Computed values

Calculations on near-interfacial V_O defect with one S atom added, a-Al2O3 on a-InGaZnO4 (d_int = 0.2 Å (in a-InGaZnO4, from interface #1)) with TASK (remark: one site in one model; a metastable level in HSE06; the glass itself may hold the carrier; its depth differs with its charge; the same calculation in HSE06 missed its lab check) yield a transition level above valence band of amorphous InGaZnO4 (+3/+2) of 0.31 eV.
Calculations on gaseous HfCl3I (name: trichloroiodohafnium) with binary-encounter-Bethe (BEB) theory on G0W0 levels//ωB97X-D3(BJ) (remark: not checked against measurements) yield a total electron-impact ionization cross section at 12 eV of 0.540 Å², a total electron-impact ionization cross section at 15 eV of 3.41 Å², a total electron-impact ionization cross section at 20 eV of 8.44 Å², a total electron-impact ionization cross section at 30 eV of 14.5 Å², a total electron-impact ionization cross section at 50 eV of 18.7 Å² and a total electron-impact ionization cross section at 70 eV of 19.1 Å².
Calculations on the reaction 1/2 N2(g) → N(surface) on initially bare Al(100), after adsorbing 3.1 N per nm² (1.27 nm² cell) with r2SCAN+rVV10 (remark: this method missed its lab check; a rebuilt layer, which a real surface needn't reach) yield a mean reaction energy (from zero up to this coverage) of -1.71 eV and a mean reaction energy (from 0.8 per nm² up to this coverage) of -1.88 eV.
Calculations on an isolated [2-1-10] wire in vacuum, 0.85 nm in diameter, of Al3Ir (P6_3/mmc) (longitudinal transport at 300 K, one 16-atom Al12Ir4 unit per period) with PBEsol on rescaled r2SCAN geometries (remark: not checked against measurements; partly reconstructed from the ideal cut) yield a ballistic conductance of 3.17 G₀, a ballistic conductance per cross-sectional area of 0.429 ×10¹⁵ S/m², a ratio to the bulk's ballistic conductance per area of 1.60 and a ratio to the bulk's conductivity (at the same constant relaxation time) of 1.84.
With rev-vdW-DF2, we obtain for CH3 on Si-precovered (13.4 nm⁻²) Ni-terminated δ-Ni2Si(100), b<a<c (surface cell area 1.05 nm²) (remark: the surface itself rearranges) a shortest bond from adsorbate C to surface Si of 1.89 Å and a C-H bond length within the adsorbate of 1.10 Å.
With r²SCAN, we obtain for a defect pair of Fe substituting for Ga and P substituting for N in GaN (gallium mononitride) (defect charge 0, point group C3v) a mean distance from P to 3 Ga neighbours (for the defect's P) of 2.211 Å and a net spin moment of 5 μB.
Calculations on Br hopping between interstitial positions in OsAl (Pm-3m) with r2SCAN+rVV10 + harmonic transition-state theory on rescaled r2SCAN geometries and vibrations (remark: not checked against measurements; the small cell strains the interstitial, raising its energy; the small cell strains the saddle, raising its energy; most of the impurity would be trapped at vacancies, so a measured diffusivity would be lower) yield a log10 of the diffusivity in m²/s (100 °C) of -20.4, a log10 of the diffusivity in m²/s (400 °C) of -14.2, a log10 of the diffusivity in m²/s (800 °C) of -11.3, an activation energy of diffusion (Arrhenius slope at 400 °C) of 1.04 eV and a log10 of the diffusion prefactor D0 in m²/s (400 °C) of -6.4.
With r2SCAN-D4/SMD//B3LYP-D4, we obtain for the aqueous cleavage of the Si-N bond of Si(NHSiH3)F2-NHSiH3 (a cluster model of silicon nitride) by HF2⁻ (3 further explicit waters, etchant at 1 mol/L, associative path) (remark: this method missed its lab check; ωB97M-V's Si-N barriers are far below those from measured etch rates) a Gibbs energy barrier at 25 °C (largest rise from the reactants or any minimum reached first) of 29.2 kJ/mol and a log10 of the Eyring rate per bond in s⁻¹ (25 °C, 1 mol/L of etchant) of 7.7.
Calculations on [Zr(C4H3O6)(OH)2(H2O)2]- (solvent: water) (distorted pentagonal bipyramidal, singlet, ligand bound by 1 alcohol O, 1 alcohol OH and 1 carboxyl O, protonated at coordinated alcohol O; ligand, in any protonation state: L-tartrate) with ωB97M-V/SMD//B3LYP-D4 with no outer waters yield an intrinsic atomic orbital charge on Zr of 1.71 e, an intrinsic atomic orbital charge on the L-tartrate ligand of -2.02 e, a mean intrinsic atomic orbital charge per water ligand of 0.14 e, a mean intrinsic atomic orbital charge per hydroxide ligand of -0.48 e and an intrinsic atomic orbital charge on the most positive H of 0.438 e.
With rev-vdW-DF2//r2SCAN+rVV10, we obtain for the etch step *Zr + *OH + HBr(g) → *Zr-Br + H2O(g) (HBr turning OH into H2O; once the site has reacted with 1 HBr) on bare monoclinic ZrO2(001) (1.07 nm² cell) (remark: not checked against measurements; the surface is metastable, as it has a lower form) an adsorption energy before reaction (negative if bound) of -0.43 eV.
Calculations on a Zn atom (neighbours O at 1.92, 1.96 and 1.99 Å; H at 1.65 Å; nearest metal Zn at 2.59 Å; 1.65 Å from the defect) at interstitial H (charge -1; as H on metal; nearest metals Zn at 1.6 Å, Zn at 1.7 Å, Ga at 2.5 Å, Zn at 2.5 Å and Ga at 3.0 Å) in amorphous phase of In-Ga-Zn-O with 2:1:3 cation stoichiometry with r²SCAN (remark: not checked against measurements; a learned potential made the glass; usually not the lowest form at this charge; without the cell's charged background, about 0.2 eV higher per unit of positive charge; with the core hole its sign may differ) yield an initial-state Zn 1s binding-energy shift (relative to its element's mean in the defect-free film) of 0.72 eV and an initial-state Zn 1s binding-energy shift (relative to the same atom without the defect) of 0.44 eV.
With LAK on r2SCAN geometries, we obtain for bulk BAs (F-43m) in which S substitutes for 6.25% of the As (N_S = 2.3×10²¹ cm⁻³) (periodically repeated neutral dopants, lattice constants fixed at the undoped r2SCAN values, no SOC) (remark: the same calculation in HSE06 missed its lab check; the Fermi level is uncertain) a Fermi level above the valence band edge of 2.114 eV.
Calculations on the gas-phase dissociative ionization e⁻ + SbMe2(SMe) → SbMe2 + SMe⁺ (rearranged) + 2 e⁻ with B2GP-PLYP-D3(BJ)//ωB97X-D3(BJ) (remark: not checked against measurements) yield a thermochemical threshold energy at 0 K of 10.44 eV.
Calculations on Sn substituting for Hf in HfSiO4 (hafnium(IV) silicate) (I4_1/amd) (M_tot = 1 μ_B at q = -1, M_tot = 0 μ_B at q = -2) with DD-r2SCAN (remark: one charge is never the lowest (negative U); such barriers missed their lab check, and real ones can be far lower) yield a classical capture barrier from the configuration-coordinate curves (electron capture at charge -1) of 0.31 eV and a Marcus capture barrier (electron capture at charge -1) of 0.30 eV.
Calculations on ZnEt2 adsorbed on bare RuO2(110) (coverage 0.85 per nm², reacted: split into ZnC2H5 (on O) and C2H5 (on O), 1 Zn-C bond opened) with rev-vdW-DF2 (remark: the same calculation in r2SCAN+rVV10 missed its lab check; other products may be lower) yield a reactive adsorption energy from the gas (negative if exothermic) of -2.97 eV.
With HSE06 (relaxed in HSE06), we obtain for amorphous In-Ga-O (In:Ga = 1:1) containing one interstitial N2 molecule (adjacent to a void, where the charge 0 state is an N2 molecule with no metal bound to either N, Fermi energy at the conduction band edge, relative to gaseous N2) (remark: a learned potential made the glass; not checked against measurements; without dispersion; one site in one model; includes a lasting rearrangement of the glass) a formation energy (charge 0) of 1.31 eV.
With rev-vdW-DF2//r2SCAN+rVV10, we obtain for the reaction NH2* + H2S → SH* + NH3 (surface group's replacement) on amorphous Si3N4 with 4.3 NH2 and 4.3 NH per nm² (1.16 nm² supercell) (remark: not checked against measurements; a higher saddle may lie on the way; its edge-sharing tetrahedra may be unusually reactive; one patch of a glass that a learned potential made) an activation barrier (from the adsorbed state) of 0.86 eV and a transition-state energy (relative to the separated reactants) of 0.35 eV.
Calculations on the reaction Pb* + 2 F* + 2 H2(g) → Pb vacancy + PbH2(g) + 2 HF(g) at a top Pb atom (originally bonded to 7 F) on (111) surface of β-PbF2 (1.35 nm² surface cell) with rev-vdW-DF2//r2SCAN+rVV10 (remark: r2SCAN+rVV10 missed its lab check on which materials etch; may include a rearrangement of the surface; the vacancy's form may be peculiar to r2SCAN+rVV10) yield an overall reaction energy per atom removed of 5.53 eV.
With ωB97M-V/SMD//B3LYP-D4 with 12 explicit outer waters and a learned potential's vibrations, we obtain for the aqueous conversion of [Sc(C5H7O2)(OH)(H2O)3]⁺ (octahedral, singlet, ligand bound by 2 carbonyl O) to [Sc(C5H7O2)(OH)(H2O)4]⁺ (capped trigonal prismatic, singlet, ligand bound by 2 carbonyl O) (balanced by liquid water; ligand, in any protonation state: acetylacetonate) (remark: not checked against measurements; unsure by about 10 kJ/mol) a standard Gibbs energy change at 25 °C of 5.0 kJ/mol.
With r²SCAN, we obtain for an added Au atom in a-Ti37Al27C36 (relaxed from the largest voids, site-averaged) (remark: not checked against measurements; a learned potential made the glass; an estimate, as the glass settled further at some sites) a solution energy (against bulk Au) of -0.33 eV.
With r2SCAN+rVV10, we obtain for Al,Gd-codoped polar orthorhombic (Pca2_1) HfO2 with Al on 6.25% and Gd on 6.25% of the cation sites and compensating vacancies on 3.12% of the O sites (σ = 0, single SQS configuration, Hf28Al2Gd2O62) (remark: the polar phase is strongly distorted) a mean static permittivity (at fixed strain) of 28.2, a static permittivity along the long axis a (at fixed strain) of 19.3, a static permittivity along b (at fixed strain) of 29.6 and a static permittivity along the polar axis c (at fixed strain) of 35.6.
With HSE, we obtain for near-interfacial V_O defect containing 2 added H atoms, a-La2O3 on a-SiO2 (d_int = 1.6 Å (in a-SiO2, from interface #1)) (remark: one site in one model; a metastable level; the passivant doesn't stay bonded at the defect; the defect moves or rebonds away from this site; an unsure charge correction; its depth differs with its charge; this method missed its lab check) a transition level above valence band of amorphous La2O3 (+4/+2) of 3.21 eV.
Calculations on an O atom (bonded to 2 Ga and 2 Zn; 3.61 Å from the defect) at interstitial H (charge +1; as a hydroxyl; nearest metals Ga at 2.4 Å, Zn at 2.6 Å, Zn at 2.6 Å, Ga at 2.6 Å and Zn at 2.7 Å) in amorphous gallium zinc oxide with an atomic Ga:Zn ratio of 1:1 with LAK on r2SCAN geometries (remark: such values missed their lab check; a learned potential made the glass) yield a quadrupole coupling C_Q of ¹⁷O of 4.50 MHz.
Calculations on an O atom (bonded to 1 Si at 1.60 Å and 1 Zr at 2.00 Å with an angle of 102°; 2.3 Å from the defect's centre; 1.4 Å into the amorphous SiO2 from the interface) at interstitial H (charge -1; 2.5 Å into the amorphous SiO2 from the interface) in a stack of all-amorphous ZrO2-on-SiO2 stack with PBEsol ΔSCF on HSE06 geometries (remark: atoms' shifts narrowly missed their lab check; one small model of the interface) yield a core-level O 1s binding-energy shift (relative to the same atom without the defect) of -0.23 eV, an initial-state part of the O 1s shift (relative to the same atom without the defect) of -0.25 eV and a final-state (screening) part of the O 1s shift (relative to the same atom without the defect) of 0.02 eV.